Calculated properties

Task: estimate the DFT (r2SCAN) result for TaTi2O2N (#25).
Answer: shear modulus 159 GPa and Young's modulus 394 GPa

Q: What does r2SCAN+rVV10 give for Ta2Ba4K3Cs3O12 (#12)?
A: The shear modulus is 32 GPa and the Young's modulus is 82 GPa.

Task: estimate the r2SCAN+rVV10 result for TiIn2Te4 (#82).
Answer: shear modulus 12 GPa and Young's modulus 32 GPa

Q: What does DFT (r2SCAN) give for Mo3Ta2Mg2N8 (#63)?
A: The shear modulus is 198 GPa and the Young's modulus is 476 GPa.

Task: estimate the DFT (r2SCAN) result for BiCs3S3 (#198).
Answer: shear modulus 6 GPa and Young's modulus 15 GPa

Q: What does r2SCAN+rVV10 give for BiInNb4 (#107)?
A: The shear modulus is 32.6 GPa and the Young's modulus is 88.7 GPa.

Task: estimate the r2SCAN+rVV10 result for MgCs2Se2 (#72).
Answer: shear modulus 5 GPa and Young's modulus 14 GPa

Q: What does DFT (r2SCAN) give for InSc2S (#166)?
A: The shear modulus is 46 GPa and the Young's modulus is 117 GPa.

Q: What does DFT (r2SCAN) give for SnOsCo2Sc12Si2 (#174)?
A: The shear modulus is 30 GPa and the Young's modulus is 80 GPa.

Task: estimate the DFT (r2SCAN) result for Ga9As8N (P1).
Answer: shear modulus 50 GPa and Young's modulus 124 GPa

Task: estimate the DFT (r2SCAN) result for Cu7Si2 (#15).
Answer: shear modulus 55 GPa and Young's modulus 148 GPa

Q: What does r2SCAN+U give for pyrochlore Ru2Ca2O7?
A: The shear modulus is 97 GPa and the Young's modulus is 243 GPa.

Task: estimate the DFT (r2SCAN) result for ZrHfSr2O6 (#14).
Answer: shear modulus 93 GPa and Young's modulus 234 GPa

Task: estimate the DFT-PBEsol result for hexagonal PdTe.
Answer: shear modulus 24 GPa and Young's modulus 67 GPa

Task: estimate the r2SCAN+U+rVV10 result for O3-NiO2.
Answer: shear modulus 53 GPa and Young's modulus 131 GPa

Q: What does DFT (r2SCAN) give for Ni21B20 (C2/m)?
A: The shear modulus is 92 GPa and the Young's modulus is 242 GPa.